* Bi₄Rb₄TiZr (No. 23): DD-RSH-CAM calculated direct band gap 0.709 eV
* C4H12F4O2Te2Pb2 (P-1), at 4.5 GPa: r2SCAN+rVV10 mean atomic volume 10.1 Å³/atom
* Al₂As₅Ga₅Sb₂ (No. 160), uniaxial strain ε = +4.5% along [0001]: r²SCAN lattice constant a 4.080 angstrom, c-axis length 73.69 angstrom, density ρ 4.786 g/cm^3, average nearest-neighbor distance 2.521 angstrom, min. Sb–1NN distance 2.591 angstrom, first-shell Sb bond distance (max.) 2.736 angstrom
* Ag₃NO₃Se (No. 161): r²SCAN mean atomic volume 14.9 Å³/atom
* Ag₂CoSc₃ (No. 123): PBEsol+DMFT maximum dynamically screened moment of a d shell in the paramagnetic state 0.345 μB, maximum instantaneous local moment of a d shell 1.460 μB, quasi-particle mass in units of the bare band mass 1.213
* F₂Mn (No. 125): B3LYP calculated energy gap 5.31 eV [measured: F2Mn (rutile, P42/mnm): band gap = 9.0 eV]
* Sn₂Y (No. 141): r2SCAN+SOC mean atomic volume 28.5 Å³/atom
* Ca2Ir2Al (Immm), +1.5% uniaxial strain along [001]: r²SCAN lattice constant a 3.947 angstrom, unit cell dimension b 5.694 angstrom, c-axis length 9.206 angstrom, density ρ 7.891 g/cm^3, average nearest-neighbor distance 2.711 angstrom, min. Ir–1NN distance 2.507 angstrom
* Ga2TeS (P4/mmm): MACE-MPA-0 (machine-learned potential) (remark: without LO-TO splitting) highest optical phonon frequency at Γ 168 cm⁻¹
* C₅H₁₂N₂S (No. 14), pressure: 0.5 GPa: r2SCAN+D3(BJ) lowest zone-center optical phonon frequency (negative if imaginary) 40.97 cm⁻¹
* Al₂TiW₂ (No. 127): HSE12 mean atomic volume 15.2 Å³/atom
* C₃H₁₂AlN (No. 160), (112̄0) plane strained biaxially by +3.6%: HSE06+D3 electron band mass 1.50 m0
* Ga₃Ru₂Ti₃ (No. 189): GGA-PBEsol density of states N(E) averaged over approximately EF ± 0.2 eV 0.701 states/eV per atom
* Cu₅F₄H (No. 166): r²SCAN formation energy -0.82 eV/atom
* FePd3Cu (Cmcm): PBEsol+DMFT maximum dynamically screened moment of a d shell in the paramagnetic state 2.977 μB, maximum instantaneous local moment of a d shell 3.083 μB
* CdMg4SeTe4 (Imm2): HSE06 mean atomic volume 32.6 Å³/atom
* Nb₂O₅ (No. 12), [100], [010] shear strain component = +1.12%: r²SCAN hole effective mass mh* harmonically averaged over directions 1.208 m0, strain energy per atom 0.232 meV atom⁻¹, σ_shear 0.417 GPa
* Sn2ZnS3 (I4/mmm): rVV10 (remark: doubtful: the cell is unstable against strain in DFT) C11 68.90 GPa, C12 32.09 GPa, C13 18.35 GPa, C33 73.24 GPa, C44 -16.71 GPa
* Ba₂CaSSe₃Sr (No. 1): r²SCAN formation energy -2.35 eV/atom
* MoNi₄V (No. 59): PET-OMat-S (machine-learned potential) formation energy -0.16 eV/atom
* MoPdTaTi (No. 99): r2SCAN+rVV10 mean atomic volume 16.1 Å³/atom
* PbReF6 (R-3): vdW-DF (remark: doubtful: it includes the strain energy of another functional's geometry) formation energy -2.46 eV/atom
* C26H10N4Se4 (P-1): HSE06+D3(BJ) calculated energy gap 0.79 eV
* CIN (No. 59), pressure: 1.5 GPa: r2SCAN+D3(BJ) (remark: doubtful) hole effective mass mh* harmonically averaged over directions 1.072 m0
* TiRu5Al4 (P4/mmm), at 2.5 GPa: HSE06 calculated energy gap 0.00 eV
* Al₂Ni₄SnY (No. 166), cell parameters taken from YNi₄GaAl₂: optB88-vdW calculated energy gap 0.00 eV
* ordered Cu₂In₀.₅Al₀.₅ (No. 12): GGA-PBEsol density ρ 8.185 g/cm^3, average nearest-neighbor distance 2.527 angstrom, lattice constant a 8.927 angstrom, unit cell dimension b 3.084 angstrom, c-axis length 6.216 angstrom, angle β between the conventional lattice vectors a and c 110.1 degrees
* CrN₇Ti₅Zr (No. 160): GGA-PBEsol formation energy -1.70 eV/atom
* Mg₂Pb₆SSe₆Te (No. 107): SevenNet-0 (machine-learned potential) lowest zone-center optical phonon frequency (negative if imaginary) -89.03 cm⁻¹
* Al₂GeMgO₆ (No. 164): r2SCAN+D3(BJ) hole effective mass mh* harmonically averaged over directions 1.268 m0, median photon energy of the optical transitions 11.31 eV
* Al₃Cu₂Rh (No. 164): r²SCAN mean atomic volume 13.0 Å³/atom
* Al₂BaGeO₆ (No. 148): r²SCAN (remark: doubtful: two programs disagree under PBEsol) hole effective mass mh* harmonically averaged over directions 1.906 m0